Ni$_{3}$Cu in Pmm2, no. 25 by r2SCAN → states at the Fermi level per eV per atom of its element (Ni 3d) 1.01, states at the Fermi level per eV per atom of its element (Cu 3d) 0.17
Mn$_{3}$Pd$_{12}$Si in P4/mmm, no. 123 by r2SCAN → states at the Fermi level per eV per atom of its element (Mn 3d) 0.22, states at the Fermi level per eV per atom of its element (Pd 4d) 0.79, states at the Fermi level per eV per atom of its element (Si 3p) 0.23